- BN (F-43m), interstitial Cu, charge -1: PBEsol (remark: from a small supercell, whose images affect the defect strongly) on-site IFC of Cu (softest axis) 21.0 eV/Å², middle eigenvalue of the on-site force-constant matrix of Cu 23.5 eV/Å², on-site force constant of Cu along the stiffest direction 43.3 eV/Å²
- beta-gallium(III) oxide, Cu dopant on a Ga site, Ga_oct site, q = 0, total spin moment 2 μ_B per defect: PBEsol on-site IFC of Cu (softest axis) 13.5 eV/Å², middle eigenvalue of the on-site force-constant matrix of Cu 18.2 eV/Å², on-site force constant of Cu along the stiffest direction 18.8 eV/Å²
- MgO (Fm-3m), interstitial Cu, charge +1: HSE06 (remark: rough, as an atom is too loosely held to be harmonic) direction-independent on-site spring constant k of copper 15.8 eV/Å²